Task: estimate the DFT (r2SCAN) result for Hf2TaAlB8 (P6/mmm).
Answer: 2p-projected electron count per B site in the occupied bands 2.6 and DOS-weighted average of E − E_F over occupied B 2p states -5.90 eV